Calculated properties

With rev-vdW-DF2 on r²SCAN+rVV10 geometries, we obtain for the reaction Si-O + H2 → Si-H + H-O of one molecule with one Si-O bond in amorphous ZrSiO4 (at one 1.67 Å bond picked as typical, with the attacked Si bonded to 4 O, and the leaving O to 1 Si and 2 Zr at angles of 126° and 129° to the bond) (remark: barely checked against measurements; a learned potential made the glass; probably about 0.2 eV too low, to judge by coupled cluster on molecules; the search is unsure in glasses with a metal) a transition-state energy (relative to the free gas and the empty glass) of 2.36 eV. With r²SCAN on r²SCAN+rVV10 geometries, we obtain for the reaction Si-Si + CH3OH → Si-OCH3 + H-Si of one molecule with one Si-Si bond in hydrogenated a-SiC containing 42 atom % H (Si40C44H60 supercell) (representative site, bond length 2.38 Å, first shell of attacked Si: 3 C + 1 Si, first shell of leaving Si: 3 C + 1 Si at 97°, 109°, 115° to the bond) (remark: barely checked against measurements; the glass is a bond-switching model; other bonds change too; probably about 0.2 eV too low, to judge by coupled cluster on molecules) a transition-state energy (relative to the free gas and the empty glass) of 2.95 eV and an activation barrier (from the molecule's lowest state beside the bond) of 3.23 eV.